{"compound": "Ba1 Ra1 Te6", "space_group": "P4̄, #81", "method": "r2SCAN", "bulk modulus K [GPa]": 25}
{"compound": "Ag4 Ga1 Mg1 Zn2", "space_group": "P4/mmm, #123", "method": "MACE-MPA-0 (machine-learned potential)", "remark": "doubtful: it relaxed to a cell whose proportions differ from the given one's by over 8%", "bulk modulus K [GPa]": 75}
{"compound": "Ir2 Pd3 Ru1 Zn6", "space_group": "Cmmm, #65", "method": "PET-MAD-S 1.6 (machine-learned potential)", "bulk modulus K [GPa]": 164}
{"compound": "Rh1 Ru3 Sn8", "space_group": "P422, #89", "method": "SevenNet-0 (machine-learned potential)", "bulk modulus K [GPa]": 106}
{"compound": "Be1 Mg3 S2 Se1 Te1", "space_group": "Cm, #8", "method": "PBEsol", "bulk modulus K [GPa]": 54}
{"compound": "O6 S1 Te1", "space_group": "R3̄, #148", "method": "PET-MAD-S 1.6 (machine-learned potential)", "bulk modulus K [GPa]": 160}
{"compound": "RhPtAl2", "space_group": "P4/mmm", "method": "MACE-MPA-0 (machine-learned potential)", "bulk modulus K [GPa]": 201}
{"compound": "Ag3 Mg3 Pd2", "space_group": "P6̄2m, #189", "method": "SevenNet-0 (machine-learned potential)", "bulk modulus K [GPa]": 75}
{"compound": "Li2 Nb2 Se3 Te1", "space_group": "P3m1, #156", "method": "MACE-MPA-0 (machine-learned potential)", "bulk modulus K [GPa]": 71}
{"compound": "As1 Cs4 P1 Rb2", "space_group": "P6̄m2, #187", "method": "PET-OMAD-S (machine-learned potential)", "bulk modulus K [GPa]": 11}
{"compound": "B6 Mo2 Sc1", "space_group": "P6/mmm, #191", "method": "PBEsol", "bulk modulus K [GPa]": 283}
{"compound": "As1 Ca1 Cl1 Mg3 Se2", "space_group": "Immm, #71", "method": "PBE0", "bulk modulus K [GPa]": 50}
{"compound": "VNi5", "space_group": "Cmmm", "method": "PBEsol", "bulk modulus K [GPa]": 238}
{"compound": "Ge1 Ir1 Si1", "space_group": "Pmn2₁, #31", "method": "PET-OMat-S (machine-learned potential)", "bulk modulus K [GPa]": 150}
{"compound": "Cd4 Hg1 Se6 Zn1", "space_group": "Cm, #8", "method": "Stillinger-Weber (force field)", "bulk modulus K [GPa]": 56}
{"compound": "CaHfCu2", "space_group": "P4/mmm", "method": "PBEsol", "bulk modulus K [GPa]": 75}
{"compound": "In2 Zn1", "space_group": "I4/mcm, #140", "method": "PBEsol", "bulk modulus K [GPa]": 53}
{"compound": "Ga2 Pt1 Ru1", "space_group": "P4/mmm, #123", "method": "PBEsol", "bulk modulus K [GPa]": 215}
{"compound": "Ba1 Pt1 Sn2", "space_group": "R3̄m, #166", "method": "PBEsol", "bulk modulus K [GPa]": 61}
{"compound": "Ga4CO4", "space_group": "Cmc21", "method": "SevenNet-0+D3(BJ) (machine-learned potential)", "bulk modulus K [GPa]": 110}
{"compound": "Al1 Cu1 V1", "space_group": "P4/nmm, #129", "method": "MACE-MPA-0 (machine-learned potential)", "bulk modulus K [GPa]": 138}
{"compound": "Ag2CuAsO4", "space_group": "P1", "method": "SevenNet-0 (machine-learned potential)", "bulk modulus K [GPa]": 61}
{"compound": "Mg1 O6 Sc2 Zr1", "space_group": "R3, #146", "method": "SevenNet-0 (machine-learned potential)", "bulk modulus K [GPa]": 157}
{"compound": "Cd1 Cu2 S2 Se2 Sn1", "space_group": "Fmm2, #42", "method": "PBEsol", "bulk modulus K [GPa]": 68}